Calculated properties

1. La,Al-codoped m-HfO$_2$ (P21/c), 6.25% La and 6.25% Al per cation site, compensating V_O on 3.12% of O sites, stress-free, one quasi-random Hf28La2Al2O62 cell: LDA (remark: not checked against measurements) ε$_∞$ (mean) 4.87
2. Ge (Fd-3m), in compression along [110], other stresses relaxed: r2SCAN d(Ge–Ge) of the most stretched bond at a compressive strain of 10% 2.447 Å, d(Ge–Ge) of the most stretched bond at a compressive strain of 12% 2.445 Å, d(Ge–Ge) of the most stretched bond at a compressive strain of 14% 2.443 Å, d(Ge–Ge) of the most stretched bond at a compressive strain of 15% 2.444 Å, d(Ge–Ge) of the most stretched bond at a compressive strain of 15.5% 2.447 Å, d(Ge–Ge) of the most stretched bond at a compressive strain of 16% 2.456 Å